DFT results

According to r²SCAN, MgCd2SSe2 (Immm) has an average volume per atom of 21.4 Å3/atom.

At the PBEsol level, a neutral vacant Si site (site 5 of 5) in Ge4Si7C (R3, No. 146) (24-atom cell, μi = μi(pure element)) shows a formation enthalpy of 1.26 eV.

According to rev-vdW-DF2, the BiInS2 (100) surface (P2_1/m, No. 11) (slab thickness = 12.5 Å) has an E_vac − EF of 4.72 eV.

According to r²SCAN, CuSr2 (C2/m, No. 12) has a unit-cell edge length a of 15.79 angstrom, a b-axis lattice constant of 4.349 angstrom and a c of 6.888 angstrom.

According to HISS, the RuRb2I6 (111) surface (Fm-3m, No. 225) (slab thickness = 19.1 Å) has a calculated band gap of 1.55 eV.

At the PET-MAD-S 1.6 (machine-learned potential) level, the Pt2B (010) surface (Fddd, No. 70) (slab thickness = 6.4 Å) shows an E_surf of 1.64 J m-2.

According to optB88-vdW, the (100) surface of Ca2Pt2Pd2P3 (I-4m2) (6.1 Å film) (remark: doubtful) has a near-Fermi-level density of states (DOS, window half-width ≈ 0.2 eV) of 0.467 states/eV per atom.

At the PET-OMat-S (machine-learned potential) level, Pt3PdNb4Ge4 (Pm, No. 6) shows a bulk modulus B0 of 193 GPa.